DFT results

Calculations on RuBi₃Sr₂O₁₂ in C2 with r2SCAN yield a spin-spiral energy gain over the lowest collinear state of 2.7 meV per magnetic atom, a magnitude of the spin-spiral wave vector q of 273 ° per nm, a spin-spiral period of 13 Å and a departure from collinearity between the closest mutually rotated neighbouring moments in the spiral of 72 deg.
Calculations on Rh₆FeCu₅O₁₃ in P6̄m2 with r²SCAN+U yield a spin-spiral energy gain over the lowest collinear state of 19.7 meV per magnetic atom, a magnitude of the spin-spiral wave vector q of 769 ° per nm, a spin-spiral period of 5 Å and a departure from collinearity between the closest mutually rotated neighbouring moments in the spiral of 60 deg.
Calculations on orthorhombic AlGdO₃ with r2SCAN yield a spin-spiral energy gain over the lowest collinear state of 0.0 meV per magnetic atom, a departure from collinearity between the closest mutually rotated neighbouring moments in the spiral of 0.00 deg and a magnitude of the spin-spiral wave vector q of 0 ° per nm.
With r²SCAN+rVV10, we obtain for MnGaAlS4 in P3m1 a spin-spiral energy gain over the lowest collinear state of 0.2 meV per magnetic atom.
With r²SCAN+U, we obtain for Sc₆FeCu₅O₁₃ in P6̄m2 a spin-spiral energy gain over the lowest collinear state of 16.0 meV per magnetic atom and a magnitude of the spin-spiral wave vector q of 742 ° per nm.
With r²SCAN+U, we obtain for Mg4NiMn3O8 in C2/m a spin-spiral energy gain over the lowest collinear state of 0.0 meV per magnetic atom, a departure from collinearity between the closest mutually rotated neighbouring moments in the spiral of 0.00 deg and a magnitude of the spin-spiral wave vector q of 0 ° per nm.
With r2SCAN, we obtain for Ga₃CoMn₄ in Im3̄m a spin-spiral energy gain over the lowest collinear state of 0.0 meV per magnetic atom, a magnitude of the spin-spiral wave vector q of 0 ° per nm, a departure from collinearity between the closest mutually rotated neighbouring moments in the spiral of 0.00 deg and a portion of the energy cost of twisting the magnetic order offset by frustrated couplings of 45 %.
With r²SCAN+U, we obtain for ZnCoO2 in Pmn21 a spin-spiral energy gain over the lowest collinear state of 0.0 meV per magnetic atom, a magnitude of the spin-spiral wave vector q of 0 ° per nm and a departure from collinearity between the closest mutually rotated neighbouring moments in the spiral of 0.00 deg.
With r2SCAN, we obtain for Ni₂Mn in Immm a spin-spiral energy gain over the lowest collinear state of 0.0 meV per magnetic atom, a magnitude of the spin-spiral wave vector q of 0 ° per nm and a departure from collinearity between the closest mutually rotated neighbouring moments in the spiral of 0.00 deg.
Calculations on Mn₅SiO₁₂ in Cmmm with r²SCAN+U yield a spin-spiral energy gain over the lowest collinear state of 1.5 meV per magnetic atom, a magnitude of the spin-spiral wave vector q of 259 ° per nm, a spin-spiral period of 14 Å and a departure from collinearity between the closest mutually rotated neighbouring moments in the spiral of 74 deg.
Calculations on Mn3WO6 in R-3 with r²SCAN+U yield a spin-spiral energy gain over the lowest collinear state of 0.8 meV per magnetic atom, a magnitude of the spin-spiral wave vector q of 163 ° per nm, a spin-spiral period of 22 Å and a departure from collinearity between the closest mutually rotated neighbouring moments in the spiral of 80 deg.
With r²SCAN+U, we obtain for CoO in P4₂/mnm a spin-spiral energy gain over the lowest collinear state of 0.0 meV per magnetic atom, a magnitude of the spin-spiral wave vector q of 0 ° per nm, a departure from collinearity between the closest mutually rotated neighbouring moments in the spiral of 0.00 deg and a portion of the energy cost of twisting the magnetic order offset by frustrated couplings of 5 %.
With r2SCAN, we obtain for Ca2Mn2As2PH in Cmcm a spin-spiral energy gain over the lowest collinear state of 10.8 meV per magnetic atom, a magnitude of the spin-spiral wave vector q of 248 ° per nm, a spin-spiral period of 14 Å and a departure from collinearity between the closest mutually rotated neighbouring moments in the spiral of 59 deg.
With r²SCAN+U+rVV10, we obtain for CuFeO(OH)2F in P-1 a spin-spiral energy gain over the lowest collinear state of 2.4 meV per magnetic atom, a magnitude of the spin-spiral wave vector q of 293 ° per nm and a spin-spiral period of 12 Å.
With r²SCAN+U, we obtain for Ni₃CuNaO₈ in P6₃/mmc a spin-spiral energy gain over the lowest collinear state of 3.8 meV per magnetic atom, a spin-spiral period of 8 Å, a departure from collinearity between the closest mutually rotated neighbouring moments in the spiral of 60 deg and a magnitude of the spin-spiral wave vector q of 428 ° per nm.
Calculations on MnGeO₄ in P4₂/m with r2SCAN yield a spin-spiral energy gain over the lowest collinear state of 1.1 meV per magnetic atom, a magnitude of the spin-spiral wave vector q of 230 ° per nm, a spin-spiral period of 16 Å and a departure from collinearity between the closest mutually rotated neighbouring moments in the spiral of 66 deg.